Computed values

DFT-PBEsol run on BaSrZrTiO6 in F-43m (remark: doubtful: the cell and its end members may not have kept one structure) finished: alloy formation enthalpy from the Fm-3m parent compounds Ba2ZrTiO6 and Sr2ZrTiO6 = 3.496 meV atom⁻¹